First-principles data

formula  symmetry  case  theory  result
C1 Hf1 N4 Ti4  R3m  -2.25% biaxial strain in the (0001) plane  LDA  unit-cell edge length a 2.948 Å; lattice constant c 37.41 Å; ρ 7.748 g/cc; average nearest-neighbor distance 2.099 Å; smallest first-neighbour distance of carbon 2.092 Å; d_max from C to its first coordination shell 2.094 Å
Fe1 Ni2 O4  Fd3̄m  -  PBE+U  unit-cell edge length a 8.361 Å
ordered YSc₀.₅In₀.₅N₂  C2/m  -2.4% uniaxial strain along [001]  PBEsol  unit-cell edge length a 10.98 Å; b-axis lattice constant 3.371 Å; lattice constant c 5.669 Å; ρ 6.324 g/cc; average nearest-neighbor distance 2.297 Å; smallest first-neighbour distance of indium 2.336 Å
Cr1 K1 O8 Sn3  Cm  -  PBE+U  unit-cell edge length a 14.79 Å; b-axis lattice constant 3.207 Å; lattice constant c 10.50 Å; β angle of the conventional unit cell 134.3 °